Calculated properties

gaseous Al(EtCp)Me2, name: (ethylcyclopentadienyl)dimethylaluminium by binary-encounter-Bethe (BEB) theory on G0W0 levels//ωB97X-D3(BJ) (remark: not checked against measurements) → total electron-impact ionization cross section at 70 eV 27.7 Å², total electron-impact ionization cross section at 100 eV 26.6 Å², total electron-impact ionization cross section at 200 eV 20.6 Å², total electron-impact ionization cross section at 500 eV 11.9 Å², total electron-impact ionization cross section at 1000 eV 7.13 Å²
gaseous La(NH2)(OiPr)2, name: amidodiisopropoxolanthanum by binary-encounter-Bethe (BEB) theory on G0W0 levels//ωB97X-D3(BJ) (remark: not checked against measurements) → total electron-impact ionization cross section at 70 eV 31.1 Å², total electron-impact ionization cross section at 100 eV 30.3 Å², total electron-impact ionization cross section at 200 eV 24.1 Å², total electron-impact ionization cross section at 500 eV 14.2 Å², total electron-impact ionization cross section at 1000 eV 8.60 Å²
gaseous BMe2(CH2Ph), name: (benzyl)dimethylborane by binary-encounter-Bethe (BEB) theory on Hartree-Fock orbitals with an ωB97M-V threshold (remark: not checked against measurements) → total electron-impact ionization cross section at 70 eV 22.8 Å², total electron-impact ionization cross section at 100 eV 22.1 Å², total electron-impact ionization cross section at 200 eV 17.4 Å², total electron-impact ionization cross section at 500 eV 10.2 Å², total electron-impact ionization cross section at 1000 eV 6.15 Å²
gaseous Cr(CO)5(PF3), name: pentacarbonyl(trifluorophosphine)chromium by binary-encounter-Bethe (BEB) theory on Hartree-Fock orbitals with an ωB97M-V threshold (remark: not checked against measurements; its ionization threshold is unsure) → total electron-impact ionization cross section at 70 eV 19.0 Å², total electron-impact ionization cross section at 100 eV 20.1 Å², total electron-impact ionization cross section at 200 eV 18.1 Å², total electron-impact ionization cross section at 500 eV 11.7 Å², total electron-impact ionization cross section at 1000 eV 7.41 Å²
gaseous MoBr4, name: molybdenum tetrabromide by binary-encounter-Bethe (BEB) theory on G0W0 levels//ωB97X-D3(BJ) (remark: not checked against measurements) → total electron-impact ionization cross section at 70 eV 21.9 Å², total electron-impact ionization cross section at 100 eV 20.6 Å², total electron-impact ionization cross section at 200 eV 15.5 Å², total electron-impact ionization cross section at 500 eV 8.75 Å², total electron-impact ionization cross section at 1000 eV 5.22 Å²
gaseous SiMe3(acac), name: (acetylacetonato)trimethylsilane by binary-encounter-Bethe (BEB) theory on G0W0 levels//ωB97X-D3(BJ) (remark: not checked against measurements) → total electron-impact ionization cross section at 70 eV 28.1 Å², total electron-impact ionization cross section at 100 eV 27.5 Å², total electron-impact ionization cross section at 200 eV 22.0 Å², total electron-impact ionization cross section at 500 eV 12.9 Å², total electron-impact ionization cross section at 1000 eV 7.85 Å²
gaseous NbFCl3, name: trichlorofluoroniobium by binary-encounter-Bethe (BEB) theory on G0W0 levels//ωB97X-D3(BJ) (remark: not checked against measurements) → total electron-impact ionization cross section at 70 eV 15.4 Å², total electron-impact ionization cross section at 100 eV 15.1 Å², total electron-impact ionization cross section at 200 eV 12.0 Å², total electron-impact ionization cross section at 500 eV 7.09 Å², total electron-impact ionization cross section at 1000 eV 4.31 Å²
gaseous Mo(NtBu)F, name: (tert-butylimido)fluoromolybdenum by binary-encounter-Bethe (BEB) theory on G0W0 levels//ωB97X-D3(BJ) (remark: not checked against measurements) → total electron-impact ionization cross section at 70 eV 20.2 Å², total electron-impact ionization cross section at 100 eV 19.8 Å², total electron-impact ionization cross section at 200 eV 16.0 Å², total electron-impact ionization cross section at 500 eV 9.56 Å², total electron-impact ionization cross section at 1000 eV 5.83 Å²
gaseous SnH(SiH3), name: hydrido(silyl)tin by binary-encounter-Bethe (BEB) theory on G0W0 levels//ωB97X-D3(BJ) (remark: not checked against measurements) → total electron-impact ionization cross section at 70 eV 10.2 Å², total electron-impact ionization cross section at 100 eV 9.12 Å², total electron-impact ionization cross section at 200 eV 6.44 Å², total electron-impact ionization cross section at 500 eV 3.46 Å², total electron-impact ionization cross section at 1000 eV 2.02 Å²
gaseous GeCl2(OtBu), name: (tert-butoxo)dichlorogermanium by binary-encounter-Bethe (BEB) theory on G0W0 levels//ωB97X-D3(BJ) (remark: not checked against measurements) → total electron-impact ionization cross section at 70 eV 23.0 Å², total electron-impact ionization cross section at 100 eV 22.3 Å², total electron-impact ionization cross section at 200 eV 17.5 Å², total electron-impact ionization cross section at 500 eV 10.1 Å², total electron-impact ionization cross section at 1000 eV 6.11 Å²